First-principles data

compound; case; method; remark; B 1s core ionization energy (relative to the vacuum level of the surface with no adsorbate, calibrated using one experimental peak) [eV]
bare MgO(100); "B atom (in B2H6; bonded to 4 H) of reacted B2H6 (rearranged), coverage 0.71 per nm²"; r2SCAN ΔSCF on r2SCAN+rVV10 geometries; "its lab check passed, but had no case like this; other products may be lower"; 193.08